| Compound | Space group | Case | Method | Remark | Result |
|---|---|---|---|---|---|
| polar orthorhombic (Pca21) ZrO2 with Sc on 12.5% of the cation sites and compensating vacancies on 3.12% of the O sites | - | (001) film at +2% biaxial strain, one quasi-random Zr28Sc4O62 cell, uniform polarization reversal with oxygen crossing the cation planes, through Pbcm | LDA | the same calculation in r2SCAN+rVV10 missed its lab check; the polar phase is strongly distorted; real films switch at far lower fields | intrinsic coercive field from the path's steepest slope (forward) 16.8 MV/cm; intrinsic coercive field from the path's steepest slope (backward) 16.5 MV/cm |
| Co-for-Si substitutional defect at the coincidence heterointerface between C54 TiSi2(001) and two stacked graphene sheets | - | one solute per 0.59 nm², 1:4 surface-cell ratio, relative rotation 0.1°, graphene under -2.8% and -3.4% strain, lattice constants a < b < c | rev-vdW-DF2 | the same calculation in r2SCAN missed its lab check; an idealized interface, with no sites tried inside the graphene; the fracture surfaces are metastable | Rice-Wang change in the work of separation per solute atom (negative if embrittling) (solute on the TiSi2 fracture surface) 0.03 eV |
| one Pb atom on free-standing monolayer 1T-TiS2 with one S vacancy in the upper face | - | at the transition state for passing through | r²SCAN+rVV10 | - | height above the sheet's mid-plane -1.59 Å; Bader charge of Pb 1.00 e; Hirshfeld moment of Pb 0.06 μB; net spin moment 4 μB; shortest Pb-S distance 2.58 Å; deformation energy of the sheet 4.40 eV |
| m-ZrO2 | - | Ni-on-Zr substitution, total magnetic moment 2 μB for q = 0 and 1 μB for q = -1 | HISS | the same atoms are lower as another defect; a lower electronic state was found; such values missed their lab check | relaxation energy (charge 0, from the geometry of charge -1) 1.51 eV; Huang Rhys factor (charge 0, from the geometry of charge -1) 38; effective phonon energy (charge 0, along the 0/-1 configuration coordinate) 36 meV; relaxation energy (charge -1, from the geometry of charge 0) 1.47 eV; Huang Rhys factor (charge -1, from the geometry of charge 0) 34; effective phonon energy (charge -1, along the 0/-1 configuration coordinate) 39 meV |
| elementary step CH3OH* → CH2OH* + H* on CH2CHCHCH2-covered Ru(0001) with 2.0 preadsorbed CH2CHCHCH2 per nm² | - | slab cell with a surface area of 1.02 nm² | rev-vdW-DF2 | - | C-H distance in the transition state (breaking bond) 1.47 Å; magnitude of the transition state's imaginary frequency (rigid slab) 979 cm-1; net Bader charge on the adsorbate in the transition state -0.19 e; zero-point correction to the forward barrier -0.16 eV |
| Y_i in amorphous LaAlO3 | - | q = +3, EF = Eg/2 above the VBM, average of the lowest-energy sites of all cells | HSE06 on r²SCAN geometries | not checked against measurements; a learned potential made the glass | solution energy (against a free Y atom) -8.48 eV |
| Ni/Pt(111) (single adatom, 1.5% biaxial tensile strain) | - | - | PBEsol | not checked against measurements | hopping diffusion barrier in the easiest direction 0.258 eV |
| cubic Y2O3 | Ia-3 | Ca-on-Y substitution adjacent to a Ca-on-Y substitution, charge -1, spin 1/2, on the Y site with 6 O at a mean 2.28 Å and the Y site with 6 O at a mean 2.28 Å, about C1 symmetry, nucleus: O with 4 Y at 2.25 to 2.37 Å, 2.89 Å from the atom with the most spin | PBEsol on HSE06 geometries | this charge is never the stable one | isotropic ¹⁷O hyperfine coupling a -7.97 MHz; axial ¹⁷O hyperfine coupling b (A∥ = a + 2b) -15.0 MHz; quadrupole coupling eQVzz/h of ¹⁷O 1.34 MHz; net spin on the atom (in its Voronoi cell) 0.097 electrons |
| thermal ALD of Ir on Ir(211) from Ir(EtCp)(cod), then O2 | - | doses: 10 Pa for 2 s then 100 Pa for 10 s, with 5 s purges, cod: 1,5-cyclooctadiene | a mean-field microkinetic model on rev-vdW-DF2 (worse than guessing on published processes) | this model missed its lab check; every site acts as a step edge in the model; the precursor already loosens a ligand as it lands; the model has no sink for the precursor's carbon, so any that stays limits growth; crowding rests on a rough rule; no growth of Ir, with solid C favoured; that may be false, as this functional puts deposition too far uphill | net Ir growth per cycle (100 °C) -0.0058 atoms/nm² |
| interstitial H in amorphous Al-Sn-Zn oxide (Al:Sn:Zn = 1:2:4) | - | mean over sites | DD-PBE0 + transition-state theory with r²SCAN prefactors | a learned potential made the glass; not checked against measurements; a larger cell would probably lower r2SCAN's barrier at some sites | log10 of the lowest-barrier hop's rate per second (charge -1, from H on metal to a hydroxyl, at 100 °C) 0.9; log10 of the lowest-barrier hop's rate per second (charge -1, from H on metal to a hydroxyl, at 250 °C) 4.4; log10 of the lowest-barrier hop's rate per second (charge -1, from H on metal to a hydroxyl, at 400 °C) 6.3 |
| the gas-phase silylation MoH2(EtCp)2 + SiH4 → MoH(EtCp)2(SiH3) + H2 | - | - | transition-state theory with Eckart tunneling on r²SCAN-D4//ωB97X-D3(BJ) | not checked against measurements | log10 of the rate constant in cm³ molecule⁻¹ s⁻¹ (100 °C, high-pressure limit) -39.6; log10 of the rate constant in cm³ molecule⁻¹ s⁻¹ (200 °C, high-pressure limit) -34.3; log10 of the rate constant in cm³ molecule⁻¹ s⁻¹ (300 °C, high-pressure limit) -30.7; log10 of the rate constant in cm³ molecule⁻¹ s⁻¹ (400 °C, high-pressure limit) -28.2 |
| non-crystalline In–Ga–Zn oxide with [In]:[Ga]:[Zn] = 2:3:1 | - | Ga atom (bonded to 4 O; 2.73 Å from the defect) at interstitial H (charge -1; as H on metal; nearest metals In at 1.9 Å, In at 2.0 Å, Ga at 2.7 Å, In at 3.1 Å and Zn at 3.2 Å) | r2SCAN | not checked against measurements; a learned potential made the glass; usually not the lowest form at this charge; includes a lasting rearrangement of the glass; without the cell's charged background, about 0.2 eV higher per unit of positive charge; with the core hole its sign may differ | initial-state Ga 1s binding-energy shift (relative to its element's mean in the defect-free film) 0.06 eV; initial-state Ga 1s binding-energy shift (relative to the same atom without the defect) -0.03 eV |
| (101) face of α-cristobalite SiO2 hydroxylated with 4.9 single Si–OH per square nanometre | - | one impact of a neutral 25 eV Ar atom, normal incidence, impact parameter 0.60 Å to H (0.1 Å above the top) and 1.31 Å to O (0.3 Å below the top), slab at 0 K | r²SCAN molecular dynamics | the total energy wasn't well conserved; one trajectory, not a mean | greatest recoil energy of any of the slab's Si atoms 1.32 eV; greatest recoil energy of any of the slab's O atoms 5.22 eV; greatest recoil energy of any of the slab's H atoms 1.83 eV |
| ZrSi2 | Cmcm | interstitial Ge | RPBE on r²SCAN geometries | not checked against measurements; it pushes an atom of Si off its site | solution energy (against bulk Ge) 3.19 eV |
| Si | - | substitutional S adjacent to substitutional S, total magnetic moment 0 μB for q = +2 and 1 μB for q = +1 | DD-r²SCAN | such values missed their lab check | emission width at 0 K (electron capture at charge +2) 0.05 eV; emission width at 0 K (hole capture at charge +1) 0.06 eV |
| GaN | - | Li-on-Ga substitution adjacent to interstitial H, charge state +1, S = 1, approximately Cs symmetry | r²SCAN on HSE06 geometries | - | net spin on all the Ga atoms -0.06 electrons; net spin on all the H atoms 0.00 electrons; net spin on all the Li atoms 0.05 electrons; net spin on all the N atoms 2.00 electrons |